DFT results

Compound	Symmetry	Method	Result
Y2PdAl	P4/mmm	r²SCAN	nearest neighbours (Y–Pd) 3.03 Å; nearest neighbours (Y–Al) 3.13 Å
Cs2Tb6N2Te7	C2/m	r²SCAN+rVV10	nearest neighbours (Tb–N) 2.17 Å; nearest neighbours (Tb–Te) 3.03 Å; nearest neighbours (Cs–Te) 3.81 Å
Ga$_3$Au$_4$PdBa$_2$	P$\bar{4}$m2, tetragonal	r²SCAN	nearest neighbours (Au–Ga) 2.62 Å; nearest neighbours (Pd–Au) 2.74 Å; nearest neighbours (Ba–Au) 3.44 Å
Sc$_4$PTe$_2$Se	P2/m, monoclinic	r²SCAN	nearest neighbours (Sc–P) 2.58 Å; nearest neighbours (Sc–Se) 2.72 Å; nearest neighbours (Sc–Te) 2.93 Å